Calculated properties

| compound | space group | system | method | formation energy [eV] |
|---|---|---|---|---|
| Ag2CrGaF8 | Cmmm | neutral F vacancy (next to 1 Ga), 24-atom cell, from the pure elements | PBEsol | 4.5 |